Simulation summary

With harmonic transition-state theory on rev-vdW-DF2, we obtain for the elementary step Co(CH₂CHCH₂)(CO)₃* → Co(CH₂CHCH)(CO)₃* + H* on the H-precovered (8.1 per nm²) Si-terminated CoSi₂(111) surface (simulation cell of 1.49 nm² in the surface plane) (remark: this method missed its lab check on clean surfaces' barriers; the layer has a lower arrangement that the search missed; the barrier may be far too high, as the path may not begin at the reactant's lowest pose; may be too fast, as any rise to the separated fragments isn't counted) a log10 of the forward rate constant in s⁻¹ (200 °C) of 4.7, a log10 of the forward rate constant in s⁻¹ (300 °C) of 6.3 and a log10 of the forward rate constant in s⁻¹ (400 °C) of 7.4. With DFT-r2SCAN, we obtain for P at the coincidence interface of Mo(110) with N-terminated WC-type TaN(0001) (one solute atom per 1.05 nm², matched at 15:14 surface cells, rotated by 0.4°, TaN strained by 1.4% and -0.7%) (remark: not checked against measurements; an idealized interface, with no sites tried inside the TaN; the fracture surfaces are metastable) a free-surface segregation energy from a substitutional site in bulk Mo (negative if bound) (solute on the Mo fracture surface) of -2.50 eV.